Calculated properties

Calculations on Sn on Te's site in BiSbTe3 (space group P2/m) (an ordered alloy, on the 2n site with 1 Sb + 2 Bi neighbours at a mean 3.04 Å) with DD-RSH-CAM yield a minimum Sn–Te interatomic distance in charge state +2 of 2.94 angstrom, a Sn dopant offset from the lattice site at q = +2 of 0.93 angstrom, a minimum Sn–Sb interatomic distance in charge state 0 of 3.00 angstrom, a Sn dopant offset from the lattice site at q = 0 of 0.42 angstrom, a minimum Sn–Sb interatomic distance in charge state -2 of 3.02 angstrom and a Sn dopant offset from the lattice site at q = -2 of 0.46 angstrom.